Simulation summary

- MnBaSbAs (Cmcm, orthorhombic): r²SCAN maximum local moment m_max 4.00 μ_B, μ0M 0.00 T, magnitude of the spin polarization at the Fermi level 0.0 %, energetic preference for ferromagnetism over the lowest-lying alternative ordering -352.5 meV per magnetic atom
- ZrMgN2 (Fd-3m, cubic): HSE06 theoretical direct band gap 1.70 eV
- IrRhO4 (Cmmm, orthorhombic): r²SCAN D_calc 9.47 g/cm³, atomisation energy per atom 4.97 eV atom⁻¹, N(EF) 0.43 per eV per atom
- Fe12Th (I4/mmm, tetragonal): r²SCAN net spin moment 2.3 μB/atom
- SnNaTeI (P4/nmm, tetragonal): r²SCAN+rVV10 D_calc 5.06 g/cm³, energy relative to the most stable decomposition products 19 meV atom⁻¹, atomisation energy per atom 3.00 eV atom⁻¹
- Au5Ag3S4 (P1, triclinic): HSE06 theoretical VBM–CBM gap 1.0 eV
- Sn2RuLa (Cmcm, orthorhombic): PBE shear modulus 33 GPa, Young's modulus 88 GPa
- Tl2PbBr4 (Cc): r²SCAN+rVV10 formation energy per atom -1.0 eV atom⁻¹